Calculations on orthorhombic Ba₂MgAs₂ (Cmc2₁, #36) with HSE06 yield a calculated smallest valence-to-conduction band gap at the same k-point of 1.532 eV.
With TPSS, we obtain for cubic CaLa₂O₄ (Fd3̄m, #227) (keeping the CaY₂O₄ lattice) a calculated smallest valence-to-conduction band gap at the same k-point of 3.862 eV.
With PBE0, we obtain for trigonal ordered In₀.₇₅Ga₀.₂₅P₀.₂₅As₀.₇₅ (P3m1, #156) a calculated smallest valence-to-conduction band gap at the same k-point of 1.191 eV.
Calculations on Ga4TiO8 (C2/m) (at 4 GPa) with vdW-DF2 yield a calculated smallest valence-to-conduction band gap at the same k-point of 2.582 eV.
With B1WC, we obtain for tetragonal Ag₃CuIn₄Te₈ (P4̄, #81) a calculated smallest valence-to-conduction band gap at the same k-point of 0.924 eV.
Calculations on monoclinic KAgHgS₂ (C2/m, #12) with evGW@r²SCAN yield a calculated smallest valence-to-conduction band gap at the same k-point of 1.174 eV.
Calculations on LaScAl2O6 (P4/mmm) (at 6 GPa) with r2SCAN yield a calculated smallest valence-to-conduction band gap at the same k-point of 2.978 eV.
Calculations on monoclinic InAl₅As₅Sb (Cm, #8) (ε_[010] = +1.6%, uniaxial) with r2SCAN yield a calculated smallest valence-to-conduction band gap at the same k-point of 1.504 eV.